SrNi₄P₂ [P4₂/mnm, no. 136] was studied in HSE06 (remark: doubtful: it includes the strain energy of another functional's geometry), where its E_form equals -0.56 eV atom⁻¹. The (010) surface of Fe₂C [Pbcm, no. 57] (d_slab = 9.7 Å) was studied in GAM, where its electron work function equals 4.58 eV. Within r2SCAN, Co substituting for Ni in Ru2Ni [Cmcm] (1 in 12) is found to have a substitutional energy of 0.26 eV. SrCaAu2Ga2 [P-3m1] was studied in rev-vdW-DF2, where its density of states within about 0.2 eV of the Fermi energy equals 0.553 states/eV per atom. The (110) surface of ZrRuFeSn [F4̄3m, no. 216] (d_slab = 11.1 Å) was studied in PBEsol+DMFT, where its largest long-lived d-shell local moment in the paramagnetic state equals 1.721 μ_B, its largest instantaneous d-electron local moment equals 2.276 μ_B and its quasiparticle mass enhancement factor m*/mb equals 2.377. Neutral antisite Cu on the Ag sublattice (site 2 of 2) in Au₁₂Ag₃Cu [P4/mmm, no. 123] (32 atoms per supercell, pure elements as reference) was studied in PBEsol, where its defect formation enthalpy ΔHf equals 0.15 eV. The (100) surface of Cs₂VOF₅ [I4mm, no. 107] (d_slab = 9.3 Å) was studied in HSE06, where its electron affinity (EA) equals 4.45 eV. A two-dimensional structure of ordered HfS₁.₅Se₀.₅ [Pm, no. 6] (1 monolayer) was studied in rVV10, where its electron affinity (EA) equals 5.21 eV.